* methylated amorphous SiO2 (a model of SiOCH), with 2.8 Si-CH3 and 1.4 OH per nm², SiCl4 adsorbed, 1.45 nm² cell, gas at 10 Pa: transition-state theory on HSE06-D3(BJ)//r2SCAN+rVV10 (remark: not checked against measurements; one patch of a glass that a learned potential made; the slab may have a lower form) log10 θeq of the intact molecule at 250 °C, neglecting reactions -6.7